Mg6GaSn [P4/mmm] was studied in DFT (PBE), where its D(E) averaged from about 0.2 eV below to about 0.2 eV above EF equals 0.423 states/eV per atom.
Within DFT (PBEsol), intermetallic FePt2Ni [P4/mmm] is found to have a D(E) averaged from about 0.2 eV below to about 0.2 eV above EF of 0.869 states/eV per atom, an average Fermi velocity of 3.492 10⁵ m/s, a spin polarization ratio near the Fermi energy of -53.65 % and a maximum spin magnetic moment on a single atom of 3.105 μ_B.
Ag [Fm-3m] was studied in DFT (PBEsol), where its D(E) averaged from about 0.2 eV below to about 0.2 eV above EF equals 0.263 states/eV per atom, its average Fermi velocity equals 14.17 10⁵ m/s, its modulus of rigidity (Hill average) equals 34.71 GPa, its modulus of elasticity (Hill average) equals 94.97 GPa, its elastic constant C11 equals 144.5 GPa and its elastic constant C12 equals 107.7 GPa. In the lab, it shows a shear modulus of 29 GPa (fcc), a Young's modulus of 80 GPa (fcc), a C11 of 120 GPa (fcc, single crystal, 298 K) and a C12 of 93 GPa (single crystal, 300 K).
Within DFT (PBEsol), ZrTiSiGe [Pmmm] is found to have a D(E) averaged from about 0.2 eV below to about 0.2 eV above EF of 0.526 states/eV per atom and an average Fermi velocity of 3.941 10⁵ m/s.
intermetallic Zr2Al [I4/mcm] (+1% biaxial strain in the (001) plane, other dimensions held) was studied in DFT (PBE), where its D(E) averaged from about 0.2 eV below to about 0.2 eV above EF equals 1.166 states/eV per atom.
L1₂-ordered AgPt3 (-3% uniaxial strain along [001]) was studied in PW91, where its D(E) averaged from about 0.2 eV below to about 0.2 eV above EF equals 0.919 states/eV per atom and its average Fermi velocity equals 4.174 10⁵ m/s.
Within DFT (PBE), Li3Ge [Fm-3m] (on the lattice of Li3Pb) is found to have a D(E) averaged from about 0.2 eV below to about 0.2 eV above EF of 0.415 states/eV per atom, an average Fermi velocity of 6.457 10⁵ m/s, a modulus of rigidity (Hill average) of 12.35 GPa, a modulus of elasticity (Hill average) of 27.67 GPa, an elastic constant C11 of 18.21 GPa and an elastic constant C12 of 9.10 GPa.
GaAlNAs [P3m1] was studied in AM05, where its D(E) averaged from about 0.2 eV below to about 0.2 eV above EF equals 0.104 states/eV per atom.
Within MS2, Pd2GaSb (palladium gallium antimonide) [Pmn21] is found to have a D(E) averaged from about 0.2 eV below to about 0.2 eV above EF of 0.269 states/eV per atom.
Ti2NbCAs2 [P3m1] was studied in DFT (PBEsol), where its D(E) averaged from about 0.2 eV below to about 0.2 eV above EF equals 0.653 states/eV per atom.
intermetallic RuNiCu3 [I4mm] was studied in LAK, where its D(E) averaged from about 0.2 eV below to about 0.2 eV above EF equals 0.913 states/eV per atom.
aluminum telluride [P-3m1] (-1.2% uniaxial strain along [11-20]) was studied in PBE+D3(BJ), where its D(E) averaged from about 0.2 eV below to about 0.2 eV above EF equals 0.353 states/eV per atom, its strain energy Es equals 0.910 meV/atom and its uniaxial stress (+ tensile, − compressive) equals -0.856 GPa.
Within WC, rock-salt titanium nitride [Fm-3m] (-2.4% uniaxial strain along [111]) is found to have a D(E) averaged from about 0.2 eV below to about 0.2 eV above EF of 0.415 states/eV per atom and an average Fermi velocity of 7.084 10⁵ m/s.
Pd5InAs [P4/mmm] was studied in SCAN, where its D(E) averaged from about 0.2 eV below to about 0.2 eV above EF equals 0.170 states/eV per atom.
Within DFT (r2SCAN), Al2CCdSi [P3m1] (at 3 GPa) (remark: doubtful) is found to have a D(E) averaged from about 0.2 eV below to about 0.2 eV above EF of 0.300 states/eV per atom.
Ge2PbSi [P-4m2] (+3% shear strain between [100] and [001]) was studied in DFT (PBE), where its D(E) averaged from about 0.2 eV below to about 0.2 eV above EF equals 0.090 states/eV per atom.
Within DFT (PBEsol), ScNi2Si2 (scandium nickel silicide) [I4/mmm] is found to have a D(E) averaged from about 0.2 eV below to about 0.2 eV above EF of 0.672 states/eV per atom, an intraband plasma frequency ωp (isotropic average) of 5.107 eV, a Drude plasma frequency for light polarized in the basal plane of 4.436 eV, a c-axis unscreened plasma energy of 6.238 eV, a ρ0λ averaged over transport directions of 8.917 10⁻¹⁶ Ω m² and an in-plane ρ0 × λ (⊥ c) of 11.19 10⁻¹⁶ Ω m².
Al2Au [I4/mcm] (at 9 GPa) was studied in rev-vdW-DF2, where its D(E) averaged from about 0.2 eV below to about 0.2 eV above EF equals 0.339 states/eV per atom.
Within r2SCAN+rVV10, NbReS2Se2 [P-6m2] is found to have a D(E) averaged from about 0.2 eV below to about 0.2 eV above EF of 0.677 states/eV per atom.
Within MS2, intermetallic LaRhSn [P-62m] is found to have a D(E) averaged from about 0.2 eV below to about 0.2 eV above EF of 0.672 states/eV per atom.
Within DFT (PBE), Hf2NbVSi4 (hafnium niobium vanadium silicide) [Pmmm] is found to have a D(E) averaged from about 0.2 eV below to about 0.2 eV above EF of 0.587 states/eV per atom.
intermetallic NbMo2 [P-3m1] (+3.6% biaxial strain in the (0001) plane, other dimensions held) was studied in DFT (PBEsol), where its D(E) averaged from about 0.2 eV below to about 0.2 eV above EF equals 0.574 states/eV per atom, its average Fermi velocity equals 7.035 10⁵ m/s, its strain energy Es equals 63.24 meV/atom and its average in-plane stress (tensile positive) equals 16.50 GPa.
SrPbO3 [Pm-3m] was studied in DFT (r2SCAN) (remark: doubtful), where its D(E) averaged from about 0.2 eV below to about 0.2 eV above EF equals 0.060 states/eV per atom.
intermetallic CePdGa6 [P4/mmm] was studied in DFT (PBE) (remark: doubtful), where its D(E) averaged from about 0.2 eV below to about 0.2 eV above EF equals 0.949 states/eV per atom and its spin polarization ratio near the Fermi energy equals 57.39 %.